Calculated properties

According to HSE06-D3(BJ)//r2SCAN+rVV10 with a CCSD(T) cluster correction, the reaction GeH3(g) + H* → GeH4(g) (abstraction by a radical) at a surface Ge atom next to Ge on H-terminated Si(001)-(2×1) (2.36 nm² cell) (remark: r2SCAN+rVV10 missed its lab check on barriers; no saddle was found) has a maximum rise in energy from any state to a later one on the full reaction and desorption profile of 0.27 eV. At the TASK level, an O vacancy with added NH near the interface of Al2SiO5 on GaN(0001) (0.8 Å into the amorphous Al2SiO5 from interface 1, the Ga face, (0001), of GaN against Al2SiO5) (remark: one site in one model; the same calculation in HSE06 missed its lab check) shows a thermodynamic charge-state transition energy (+2/0) from the valence band top of GaN of 0.46 eV.